With r2SCAN, we obtain for V₅GaGe₂ (vanadium gallium germanide) (space group C2/c) a lattice parameter a of 10.68 angstrom, a lattice constant b of 9.549 angstrom and a unit-cell parameter c of 4.785 angstrom.

With r²SCAN+rVV10, we obtain for MnPdO₄ (manganese palladium oxide) (space group C2/m) (remark: not the ground state) a lattice parameter a of 10.03 angstrom, a lattice constant b of 2.933 angstrom and a unit-cell parameter c of 5.121 angstrom.

Calculations on Ti₄CoRu₅Ir₂Al₄ (space group I4mm) (dopants far apart) with r2SCAN yield a lattice parameter a of 6.035 angstrom, a unit-cell parameter c of 24.07 angstrom and a closest separation of the Co atom pair of 5.216 angstrom.

With r2SCAN, we obtain for a Sn substitutional on Al in CuHg₂AlTe₄ (copper mercury aluminum telluride) (space group Pmn2₁) (1 of 4 replaced) a lattice parameter a of 8.928 angstrom, a lattice constant b of 7.754 angstrom, a unit-cell parameter c of 7.360 angstrom, an average distance from the dopant site to its 4 nearest neighbors of 2.911 angstrom and a ΔV/V (per-atom volumes) of 2.223 %.

Calculations on an In substitutional on Si (site 2 of 2) in Pt₄Ni₂GeSi₂ (space group Pm) (1 of 8 replaced) with r2SCAN yield a lattice parameter a of 6.422 angstrom, a lattice constant b of 3.598 angstrom, a unit-cell parameter c of 6.339 angstrom, an average distance from the dopant site to its 9 nearest neighbors of 2.665 angstrom and a ΔV/V (per-atom volumes) of 2.450 %.

With r2SCAN, we obtain for HfNbRh₆ intermetallic (space group P-6m2) a lattice parameter a of 5.549 angstrom and a unit-cell parameter c of 4.429 angstrom.

Calculations on Sn₂Ge₉Si (space group P3m1) with r2SCAN yield a lattice parameter a of 4.116 angstrom and a unit-cell parameter c of 20.11 angstrom.

With r2SCAN, we obtain for a P substitutional on S (site 3 of 3) in La₃NiAlS₇ (lanthanum nickel aluminum sulfide) (space group P6₃) (1 of 28 replaced) (remark: not the ground state) a lattice parameter a of 10.12 angstrom, a unit-cell parameter c of 6.172 angstrom, a mean separation between the doped site and its nearest neighbour (NN) of 2.376 angstrom and a ΔV/V (per-atom volumes) of -0.203 %.

With HSE06, we obtain for CsNaTe (cesium sodium telluride) (space group P4/nmm) a lattice parameter a of 5.328 angstrom, a unit-cell parameter c of 8.603 angstrom, a mass per unit volume of 3.855 g/cm^3, a mean nearest-neighbour (NN) spacing of 3.427 angstrom and a minimum interatomic distance of 3.171 angstrom.

Calculations on MnFe2PtNi2 (space group Pm) with PBEsol yield a lattice parameter a of 4.403 angstrom, a lattice constant b of 2.630 angstrom, a unit-cell parameter c of 6.230 angstrom and a β angle of the conventional unit cell of 91.45 deg.

Calculations on TaWSe₂Te₂ (space group P3m1) with r²SCAN+rVV10 yield a lattice parameter a of 3.492 angstrom and a unit-cell parameter c of 27.23 angstrom.

With r2SCAN, we obtain for Sr3V2O5H2 (space group Immm) (remark: not the ground state) a lattice parameter a of 3.656 angstrom, a lattice constant b of 3.884 angstrom and a unit-cell parameter c of 20.80 angstrom.